Simulation summary

compound	space group	system	theory	remark	result
orthorhombic HfO2 (hafnium oxide)	Pca2_1, orthorhombic	complex of a Hf monovacancy and the H interstitial, charge -1, C1 symmetry, local vibrational mode: the 3rd highest of 3, mainly a stretch of O-O	HSE06 at r2SCAN's lattice	its lab check passed, but had no case like this	harmonic vibrational wavenumber 939 cm^-1
rutile tin dioxide	P4_2/mnm, tetragonal	Tc-for-Sn substitution, charge +1, spin 1, about C2h symmetry, nucleus: O with 3 Sn at 2.05 to 2.08 Å, 3.79 Å from the atom with the most spin, mean of 4 alike	DD-PBE0 on HSE06 geometries	-	¹⁷O Fermi contact term -4.01 MHz; uniaxial hyperfine constant b of the oxygen-17 nucleus (A∥ = a + 2b) -0.61 MHz; quadrupolar coupling constant χ of oxygen-17 6.68 MHz; ∫(ρ↑ − ρ↓) dV over the atom's Voronoi cell 0.009 electrons
cubic InAl3P4	P-43m, cubic	Ba-for-Al substitution, chemically ordered alloy, growth conditions giving the lowest formation energy, Δμ(Ba) = -2.41 eV, Δμ(Al) = -1.19 eV with respect to elemental Ba and Al	r2SCAN with HSE06 band edges	not converged with the cell's size; not checked against measurements	formation energy at the VBM for charge state +2 2.79 eV; formation energy at the VBM for charge state +1 3.11 eV; formation energy at the VBM for charge state -1 4.53 eV; E_form (E_F at midgap) 3.33 eV
α-quartz silica	P3_221, trigonal	complex of a C-for-O substitution and an O monovacancy, μ_tot(q = +1) = 1 μB, μ_tot(q = 0) = 2 μB	HISS	the spin is unsure; a lower electronic state was found; such values missed their lab check	vertical optical emission energy, conduction band to defect, charge +1 before capture 1.44 eV; vertical excitation energy from the defect level to the CBM, initial charge state 0 6.87 eV; vertical emission energy for radiative hole capture at charge state 0 2.10 eV; E_abs for hole photoemission to the valence band from q = +1 (vertical) 7.53 eV
otherwise clean Si(001)-2×1, with its top layer of Ge	-	reaction CH2* → CH* + H* (decomposition of an adsorbed fragment; the group's H moves to a surface Ge atom that is three or more bonds from its site) bridging neighbouring atoms of two dimers in one row (Ge and Ge), 2.36 nm² cell	r2SCAN+rVV10	a state with two lone dangling bonds may have a lower, spin-polarized form; the surface rearranged as it relaxed	H–Ge interatomic distance for the new bond in the product structure 1.54 Å
amorphous In-Ga-Zn oxide (In:Ga:Zn = 1:2:1)	-	O atom (bonded to 2 In and 1 Zn at 1.98 to 2.10 Å), defect-free, quenched sample 5	HSE06 on r2SCAN geometries	such values missed their lab check; a learned potential made the glass	nuclear quadrupole coupling constant C_Q of ¹⁷O 5.92 MHz
I-adsorbed Al(100) (θ = 0.8 I/nm², initially adsorbate-free surface)	-	reaction I(g) → I(surface), in-plane supercell area: 1.27 nm2	RPBE//r2SCAN+rVV10	r2SCAN+rVV10 missed its lab check	mean energy of reaction for building up this coverage from zero -1.99 eV
2H-tungsten diselenide	P6_3/mmc, hexagonal	Cl-for-Se substitution, μ_tot(q = +1) = 0 μB, μ_tot(q = 0) = 1 μB	HSE06 hybrid DFT	such barriers missed their lab check, and real ones can be far lower	classical activation energy for hole capture at charge 0, from the CC diagram 0.73 eV
prereaction complex for gas-phase formation of RhF3 and HCl from RhClF2 and HF by protonolysis	-	total spin 1	PBE0-D3(BJ)//ωB97X-D3(BJ)	not checked against measurements	enthalpy change from the free reactants at 298 K -47.4 kJ mol⁻¹
gas-phase reaction ZrCl4 + CH3CH2OH → Zr(CH3CH2O)Cl3 + HCl	-	-	r2SCAN-D4//ωB97X-D3(BJ)	the same calculation in ωB97M-V missed its lab check on activation energies; the saddle lies below the separated products	enthalpy of the singlet transition state relative to the separated reactants at 298 K -12.5 kJ mol⁻¹
HfZrO4 (HZO)	Pc, monoclinic	complex of a La-for-Hf substitution and a Mg-for-Hf substitution, atomically ordered alloy, global-minimum geometry for each charge state q	HSE06 hybrid DFT	the pair may not be bound; its two charges lie on unlike sites or axes; not checked against measurements	ε(-1/-3) − E_VBM at ΔV/V = -1.5% (hydrostatic) 1.782 eV; ε(-1/-3) − E_VBM at ΔV/V = +1.5% (hydrostatic) 1.704 eV; defect level E(-1/-3) − E_v, (001) biaxial strain of -2% 1.863 eV; defect level E(-1/-3) − E_v, (001) biaxial strain of +2% 1.645 eV; Fermi level above E_V at which the stable charge state changes between -1 and -3, at -1% strain under uniaxial stress along [100] 1.762 eV; Fermi level above E_V at which the stable charge state changes between -1 and -3, at +1% strain under uniaxial stress along [100] 1.714 eV
Ta	Im-3m	randomly placed In atoms on Ta sites, 12.0 per 100 lattice sites	r2SCAN on PBEsol geometries	-	density of states at the Fermi level 0.92 states/(eV atom)